Computed values

CaBeSi in P63/mmc by r²SCAN → minimum Grüneisen parameter of zone-center modes above 50 cm⁻¹ 0.13, Grüneisen parameter γ of the highest Γ-point mode 1.40, pressure coefficient of the highest zone-center phonon frequency 10.80 cm⁻¹ per GPa, ω_max(Γ) without LO-TO splitting 499 1/cm, pressure-induced shift rate of the highest-frequency Raman peak 10.10 cm⁻¹ per GPa, B (hydrostatic compression) 65 GPa